First-principles data

We ran r2SCAN+rVV10 on a ferroelectric o-phase (Pca21) Hf0.5Zr0.5O2 (001) layer between two grounded Ti-terminated TiN (111) contacts (8 cation planes thick, ordered alloy, rock-salt TiN strained to fit the film, single domain, polarization counted from cubic fluorite, with Ge in place of all the outermost cations at its top interface, polarized away from the top interface, planes counted from the interface that the polarization points away from) (remark: not checked against measurements; an interface reacted; the film became distorted at an interface) and found that its DOS at the Fermi level in cation layer 1 is 0.042 per eV per cation, its DOS at the Fermi level in cation layer 2 is 0.0054 per eV per cation, its DOS at the Fermi level in cation layer 3 is 0.00056 per eV per cation, its DOS at the Fermi level in cation layer 4 is 5.6e-05 per eV per cation, its DOS at the Fermi level in cation layer 5 is 0.00028 per eV per cation and its DOS at the Fermi level in cation layer 6 is 0.0053 per eV per cation.